Calculated properties

formula, system, theory, remark, mean bond distance of the stretching bonds [angstrom], Cartesian harmonic force constant k coupling the two atoms along their bond [eV/Å²]
(101)-oriented alpha-cristobalite SiO2 with 4.9 Q3 Si-OH surface sites per nm², "band of the Si-O stretch of OH bonded to Si (the higher in wavenumber of 2 such; one mode per cell) at the reacting site after the step O-SiMe3* + SiH2(NEt2)2 → O-SiH2(NEt2)* + SiMe3(NEt2) (earlier: SiMe3(NMe2) binds at O-H and loses NMe2 as HNMe2), simulation cell of 1.6 nm²", r²SCAN+rVV10, the product may have lower forms, 1.613, 27.4